Computed values

## ZrTi2MoGe2 (zirconium titanium molybdenum germanide) (P4mm)
DFT (r2SCAN) results
DOS near E_F (about ±0.2 eV): 0.598 states/eV per atom
Drude plasma energy ħω_p averaged over directions: 3.709 eV
intraband plasma energy for polarisation parallel to the basal plane: 4.190 eV
c-axis unscreened plasma energy: 2.480 eV
ρ_0λ averaged over transport directions: 14.41 10⁻¹⁶ Ω m²
ρλ figure of merit for basal-plane transport: 11.50 10⁻¹⁶ Ω m²

## W2MoGeC4 (P3m1), +1% biaxial strain in the (11-20) plane, other dimensions held
hybrid DFT (HSE06) results
DOS near E_F (about ±0.2 eV): 0.339 states/eV per atom
strain energy E_s: 4.174 meV per atom
average in-plane stress (tensile positive): 5.334 GPa